DFT results

## ScIn3N4 [Pm-3m, cubic], -4.5% biaxial strain in the (001) plane
DFT-PBE results
frequency of the lowest Γ-point optical mode (negative values denote imaginary frequencies): -139.4 cm⁻¹

## B2 YZn [Pm-3m], -2% biaxial strain in the (111) plane
DFT-PBE results
frequency of the lowest Γ-point optical mode (negative values denote imaginary frequencies): 151.0 cm⁻¹